Calculated properties

Sr2CaTi3O9 (space group P4/mmm) | HSE | magnetization M: 0.00 μB/atom
Na2CeO3 (sodium cerate) (space group C2/c) | r²SCAN | magnetization M: 0.00 μB/atom